Computed values

Crystal & Symmetry & System & Theory & Remark & Result \\
\hline
luzonite Ga$_{0.75}$Al$_{0.25}$As & - & barium on the gallium site (Ba$_{Ga}$), atomically ordered alloy & r2SCAN meta-GGA & - & unpaired-electron count n$_{unp}$ at a net charge of +1 0.0; unpaired-electron count n$_{unp}$ at a net charge of 0 1; unpaired-electron count n$_{unp}$ at a net charge of -1 0.0; Ba site-projected magnetic moment inside the PAW augmentation sphere, defect charge 0 0.03 Bohr magnetons \\
orthorhombic diantimony triselenide & No. 62 & palladium on the antimony site (Pd$_{Sb}$), Wyckoff 4c, CN = 5 (Se), d$_{avg}$ = 2.84 Å & r2SCAN+rVV10 & the spin is unsure & unpaired-electron count n$_{unp}$ at a net charge of +1 0.0; unpaired-electron count n$_{unp}$ at a net charge of 0 1; unpaired-electron count n$_{unp}$ at a net charge of -1 0.0; unpaired-electron count n$_{unp}$ at a net charge of -3 0.0; Pd site-projected magnetic moment inside the PAW augmentation sphere, defect charge 0 0.32 Bohr magnetons \\
alpha-aluminium trifluoride & - & interstitial argon atom (Ar$_{i}$) & r2SCAN meta-GGA & the spin is unsure; a lower state may be missing & unpaired-electron count n$_{unp}$ at a net charge of +1 1; unpaired-electron count n$_{unp}$ at a net charge of 0 0.0; Ar site-projected magnetic moment inside the PAW augmentation sphere, defect charge +1 0.41 Bohr magnetons \\
rhombohedral lanthanum aluminium oxide & No. 167 & calcium on the aluminum site (Ca$_{Al}$) & r2SCAN meta-GGA & - & unpaired-electron count n$_{unp}$ at a net charge of 0 1; unpaired-electron count n$_{unp}$ at a net charge of -1 0.0 \\
quartz (silicon(IV) oxide) & No. 154 & yttrium on the silicon site (Y$_{Si}$) & r2SCAN meta-GGA & - & unpaired-electron count n$_{unp}$ at a net charge of +2 1 \\
ordered Ga$_{0.875}$Al$_{0.125}$As & No. 216 & cobalt on the aluminum site (Co$_{Al}$), atomically ordered alloy & r2SCAN meta-GGA & - & unpaired-electron count n$_{unp}$ at a net charge of 0 2; unpaired-electron count n$_{unp}$ at a net charge of -1 3; Co site-projected magnetic moment inside the PAW augmentation sphere, defect charge 0 1.97 Bohr magnetons; Co site-projected magnetic moment inside the PAW augmentation sphere, defect charge -1 2.20 Bohr magnetons \\
tetragonal barium metatitanate & - & beryllium on the titanium site (Be$_{Ti}$) & r2SCAN meta-GGA & the perfect host is probably unstable at 0 K & unpaired-electron count n$_{unp}$ at a net charge of +2 0.0; unpaired-electron count n$_{unp}$ at a net charge of +1 1; unpaired-electron count n$_{unp}$ at a net charge of 0 0.0; unpaired-electron count n$_{unp}$ at a net charge of -2 0.0 \\
InAlP2 & P-4m2 & Cu on In's site & r2SCAN meta-GGA & the spin is unsure & unpaired-electron count n$_{unp}$ at a net charge of 0 2; unpaired-electron count n$_{unp}$ at a net charge of -1 1; unpaired-electron count n$_{unp}$ at a net charge of -2 0.0; Cu site-projected magnetic moment inside the PAW augmentation sphere, defect charge 0 0.38 Bohr magnetons \\